According to HSE, orthorhombic CaZnS2 (Pmn21) has a computed VBM–CBM gap of 2.92 eV.
According to r²SCAN, NdGaC (C2/m) has a K0 of 83 GPa.
According to HSE, rhombohedral LuZn3GaO6 (R3m) has a formation energy from the elements of -2.11 eV per atom.
According to Boltzmann equation in r2SCAN, orthorhombic Rb2PtO2 (Immm) (temperature: 300) has an average lattice thermal conductivity at 300 K (r2SCAN) of 5.97 W/(m·K), a lattice contribution to the thermal conductivity along the least conducting axis at 300 K, calculated by solving the BTE with the r²SCAN functional of 1.43 W/(m·K), a κph anisotropy ratio (max/min, 300 K, r2SCAN-BTE) of 9.98, a mean fractional phonon linewidth at T = 300 K from r²SCAN Boltzmann transport calculations of 2.50 % and a ratio of coherence conductivity κc to total lattice thermal conductivity κL at 300 K (BTE with the r2SCAN functional) of 3.50 %.
According to HSE06 with spin-orbit coupling, on the junction's k-mesh, CuZn3InS5 (P1) has a computed SOC-included band gap of the junction's host crystal of 2.18 eV.
According to BSE on r2SCAN, hexagonal yttrium fluorosulfide has a S K-edge XLD of 0.09 Mb and a redshift of the first sulfur K-edge peak from the conduction band onset by the Bethe-Salpeter equation of -2.6 eV.
At the HSE level, tetragonal PtVO4 (I41md) shows a computed Eg^dir of 2.37 eV.
According to r2SCAN+rVV10, orthorhombic Ce(AsO4)F (Pnma) has a net magnetic moment μ of 0.00 Bohr magnetons per atom.
According to r²SCAN, cubic Sc6Mg2N (Fm-3m) has a net magnetic moment μ of 0.00 Bohr magnetons per atom.
According to r²SCAN, tetragonal Ni8Si (I4/mmm) has a net magnetic moment μ of 0.44 Bohr magnetons per atom.
According to r²SCAN, the (100) surface of HfIrGe (Pnma) has a surface formation energy of 1.99 J/m².
According to G₀W₀@r2SCAN, cubic BaSrHfZrO6 (F-43m) has a G0W0 Fermi surface complexity factor for electrons of 2, a smallest principal electron effective mass (G₀W₀) of 0.54 m_e, a G0W0 electron effective mass along the heaviest direction of 0.54 m_e, an assured electron complexity factor (G0W0) of 2 and an assured DOS mass md* for electrons from G₀W₀ of 0.88 m_e.
According to r²SCAN, the tetragonal Hf2CuGe2(221) surface (P4/mbm) has a WF of 4.26 eV.
At the DD-RSH-CAM with spin-orbit coupling level, rhombohedral Sr6ScGa(BO3)6 (R-3) shows a computed VBM–CBM gap of 8.74 eV.
At the r²SCAN level, hexagonal Ca3PtIn3Ge2 (P-62m) shows a D_calc of 6.49 g/cc, an energy relative to the most stable decomposition products of -29 meV/atom, a cohesion energy of 3.75 eV per atom and a density of states at the Fermi level of 0.25 per eV per atom.
At the r2SCAN+rVV10 level, tetragonal Y3Pd2 (P4/mbm) shows a D_calc of 6.70 g/cc, an energy relative to the most stable decomposition products of 22 meV/atom, a cohesion energy of 5.09 eV per atom and a density of states at the Fermi level of 0.69 per eV per atom.